Calculated properties

[non-SCC DFTB (tight binding)] α-cristobalite silica [P41212]: energy relative to the P1 structure = -24.94 meV/atom
[PBEsol] aluminum antimonide [Cm], input geometry with Cm symmetry (remark: doubtful): energy relative to the P1 structure = -4.68 meV/atom
[Tersoff (force field)] ordered Ge0.125Si0.875 [P-43m]: energy relative to the P1 structure = -0.20 meV/atom
[SevenNet-0 (machine-learned potential)] rhombohedral potassium iodate, relaxed from R3 (remark: doubtful): energy relative to the P1 structure = 5.89 meV/atom
[PBEsol] tungsten trioxide [Pm-3m] (remark: doubtful: it includes the strain energy of another functional's geometry): energy relative to the P1 structure = -10.22 meV/atom